{"compound": "amorphous phase of InGaZnO4 (270 K/ps quench)", "system": "Zn atom (bonded to 3 O; to 4 O without the defect; 2.34 Å from the defect) at an O vacancy holding two H (charge 0; as two H on metals; the missing O was bonded to 2 In, 1 Ga and 1 Zn; nearest metals Ga at 1.8 Å, In at 2.2 Å, In at 2.3 Å, Zn at 2.3 Å and In at 3.6 Å)", "method": "HSE06 on r2SCAN geometries", "remark": "such values missed their lab check; a learned potential made the glass", "nuclear quadrupole coupling constant C_Q of ⁶⁷Zn [MHz]": 47.8}
{"compound": "In-Zn-O in the amorphous phase (In:Zn at. ratio 1:5)", "system": "Zn atom (bonded to 4 O; 2.70 Å from the defect) at interstitial H (charge +1; as a hydroxyl; nearest metals Zn at 2.5 Å, Zn at 2.5 Å, Zn at 2.6 Å, Zn at 2.7 Å and Zn at 2.8 Å)", "method": "HSE06 on r2SCAN geometries", "remark": "such values missed their lab check; a learned potential made the glass; includes a lasting rearrangement of the glass", "nuclear quadrupole coupling constant C_Q of ⁶⁷Zn [MHz]": 31.7}
{"compound": "In-Zn-O in the amorphous phase (In:Zn at. ratio 1:1)", "system": "Zn atom (bonded to 4 O; 3.14 Å from the defect) at an O vacancy holding two H (charge 0; as two H on metals; the missing O was bonded to 2 In and 1 Zn; nearest metals Zn at 1.9 Å, In at 2.0 Å, In at 2.1 Å, In at 3.1 Å and In at 3.4 Å)", "method": "LAK on r2SCAN geometries", "remark": "such values missed their lab check; a learned potential made the glass; includes a lasting rearrangement of the glass", "nuclear quadrupole coupling constant C_Q of ⁶⁷Zn [MHz]": 29.6}
{"compound": "In-Zn-O in the amorphous phase (In:Zn at. ratio 1:2)", "system": "Zn atom (bonded to 4 O; 3.93 Å from the defect) at an O vacancy holding two H (charge 0; as two H on metals; the missing O was bonded to 4 In; nearest metals In at 2.3 Å, In at 2.6 Å, In at 2.6 Å, In at 2.8 Å and Zn at 3.0 Å)", "method": "LAK on r2SCAN geometries", "remark": "such values missed their lab check; a learned potential made the glass", "nuclear quadrupole coupling constant C_Q of ⁶⁷Zn [MHz]": 22.7}